1. Ti3ZrO8 [C222], uniaxial strain ∥ [001]: -2.4%: rigid-ion Morse (force field) energy relative to the unstrained cell 4.935 meV/atom, uniaxial stress, positive in tension -5.369 GPa
2. Si5C3 [Cm], +0.75% shear strain between [001] and [010]: PET-MAD-S 1.6 (machine-learned potential) energy relative to the unstrained cell 0.249 meV/atom, shear stress 0.931 GPa
3. NiFeB2 [Amm2], -1.5% biaxial (001) strain at constant perpendicular cell length: PBEsol (remark: doubtful) energy relative to the unstrained cell 7.676 meV/atom
4. MoIrO5 [Amm2], +1.6% biaxial (001) strain at constant perpendicular cell length: PBEsol (remark: doubtful) energy relative to the unstrained cell 11.31 meV/atom